{"formula": "SiO2 on Si0.75Ge0.25(110) strained to Si", "case": "Si atom (bonded to 3 O at 1.63 to 1.64 Å and 1 Si at 2.55 Å; 1.4 Å from the defect's centre; 4.5 Å into the amorphous SiO2 from the interface) at an O vacancy (charge 0; 5.5 Å into the amorphous SiO2 from the interface) in a stack", "xc": "r²SCAN ΔSCF on HSE06 geometries", "remark": "atoms' shifts narrowly missed their lab check; one small model of the interface; the frozen core made Si's shifts 12% too large in test molecules; includes this model's interface dipole", "core-level Si 2p binding-energy shift (relative to the mean line inside the Si0.75Ge0.25 without the defect) [eV]": 3.40}
{"formula": "(001) silicon with a nitrided SiO2 dielectric", "case": "Si atom (bonded to 1 F at 1.58 Å and 3 O at 1.61 Å; bonded to the added F; 5.7 Å into the amorphous SiO2 from the interface) at a Si dangling bond (backed by three O) with added F (charge 0; 5.6 Å into the amorphous SiO2 from the interface) in a stack", "xc": "HSE06 ΔSCF", "remark": "atoms' shifts narrowly missed their lab check; one small model of the interface; the frozen core made Si's shifts 12% too large in test molecules; includes this model's interface dipole", "core-level Si 2p binding-energy shift (relative to the mean line inside the Si without the defect) [eV]": 4.48}